Computed values

[DFT-PBEsol] 4H hexagonal elemental silver, (10-11) facet, 9.0 Å film: near-Fermi-level density of states (DOS, window half-width ≈ 0.2 eV) = 0.305 states/eV per atom
[MACE-MPA-0 (machine-learned potential)] tetragonal Y4Al2O (I4/mmm), (100) facet, 4.5 Å film: E_surf = 0.9 J m⁻²
[r2SCAN+rVV10] Na4TlI5 (Immm), (010) surface, 13.2 Å film: VBM depth below vacuum = 5.7 eV
[PET-OMat-S (machine-learned potential)] tetragonal Co4Ni (I4/m) (remark: without LO-TO splitting): top zone-centre optical mode = 244 cm⁻¹
[DFT-r2SCAN] monoclinic ordered Sn0.5Ge0.5 (Cm), neutral Ge monovacancy (next to 2 Ge and 2 Sn), 36-atom cell, Sn-rich: energy of formation = 1.7 eV
[DFT-r2SCAN] monoclinic RbSb2 (C2/m): average volume per atom = 42 Å3/atom
[DFT (LDA)] naquite (iron monosilicide), Bi-on-Si substitution, 1 in 16 (remark: doubtful): cell spin magnetic moment = 0.986 Bohr magnetons
[SevenNet-l3i5+D3(BJ) (machine-learned potential)] 2H epsilon-gallium(II) selenide, Li-on-Se substitution (site 1 of 2), 1 in 16: substitution energy E_sub = 1.1 eV
[DFT-PBEsol] D022 tantalum trialuminide (I4/mmm), Zr-on-Ta substitution, 20% Zr: near-Fermi-level density of states (DOS, window half-width ≈ 0.4 eV) = 0.226 states/eV per atom
[rev-vdW-DF2] monoclinic magnesium metagermanate (P21/m), 2D form, 1 layer: CBM depth below vacuum = 4.5 eV
[DFT-PBEsol] hexagonal Mn2IrN (P-6m2): near-Fermi-level density of states (DOS, window half-width ≈ 0.4 eV) = 0.989 states/eV per atom
[DFT-PBEsol] TiTa2Te4 (C2/m), (110) surface, 10.4 Å film: magnetization M = 0.1 μB per atom